Calculated properties

crystal & symmetry & system & functional & remark & defect formation energy [eV] \\
\hline
BaTi$_{4}$S$_{8}$ & #166 & neutral O at an interstitial site, 26-atom simulation cell, with respect to the elemental phases & r²SCAN & - & -0.7 \\
Ba$_{2}$Au$_{3}$ & #166 & neutral O at an interstitial site, in the gold-rich limit, using a cell of 35 atoms & r²SCAN & - & -3.5 \\
In3Ga5P8 & Amm2 & neutral Li interstitial, 32-atom cell, from the pure elements & r2SCAN+D4 & - & 0.7 \\
MnPt$_{2}$Se$_{6}$ & - & neutral vacancy on the Se sublattice (next to 1 Mn and 2 Pt) in a sheet, 27-atom simulation cell, with respect to the elemental phases & PET-OMat-S (machine-learned potential) & - & 1.5 \\
GaAl3Sb4 & Pm & neutral Al vacancy (site 1 of 3), 32-atom cell, from the pure elements & r²SCAN & - & 3.0 \\
CsH6AsC2Se2 & C2/c & neutral Cs vacancy, 48-atom cell, from the pure elements & GGA-PBEsol & - & 3.9 \\
Zr$_{3}$InN$_{2}$ & #194 & neutral vacancy on the Zr sublattice (3-fold site), 36-atom simulation cell, with respect to the elemental phases & PET-OMat-S (machine-learned potential) & - & 2.4 \\
SrIr$_{2}$Si$_{2}$ & #139 & neutral vacancy on the Ir sublattice, 25-atom simulation cell, with respect to the elemental phases & mBEEF & doubtful: it includes the strain energy of another functional's geometry & 2.4 \\
V$_{7}$Al & #65 & neutral vacancy on the vanadium sublattice (next to 2 Al and 6 V), in the aluminum-rich limit, using a cell of 32 atoms & DFT-LDA & doubtful: it includes the strain energy of another functional's geometry & 2.9 \\
La2Pd4Zn3In & P-4m2 & neutral La-on-Pd antisite (site 2 of 3), 30-atom cell, from the pure elements & GGA-PBEsol & doubtful: the cell's symmetry or starting geometry may have kept it from a lower structure & 1.9 \\
VW$_{4}$CN$_{4}$ & #156 & neutral W-on-vanadium antisite defect, 40-atom simulation cell, with respect to the elemental phases & SG4 & doubtful: it includes the strain energy of another functional's geometry & 2.1 \\
SrMgInAl2 & Imm2 & neutral O interstitial, 25-atom cell, from the pure elements & r²SCAN & - & -4.1 \\
Y$_{3}$Zr$_{3}$TaN$_{8}$ & #166 & neutral Y-on-Zr antisite defect, 30-atom simulation cell, with respect to the elemental phases & optB88-vdW & doubtful: it includes the strain energy of another functional's geometry & 0.5 \\
BaCuBi & P63/mmc & neutral Ba vacancy, 24-atom cell, from the pure elements & GGA-PBEsol & - & 3.5 \\
Na$_{2}$S$_{2}$O$_{7}$ & #2 & neutral vacancy on the O sublattice (site 2 of 7), 44-atom simulation cell, with respect to the elemental phases & HSE & - & 2.5 \\
Mg$_{4}$Au$_{2}$Sn & #166 & neutral vacancy on the Mg sublattice (11-fold site), 28-atom simulation cell, with respect to the elemental phases & r2SCAN+SOC & - & 0.9 \\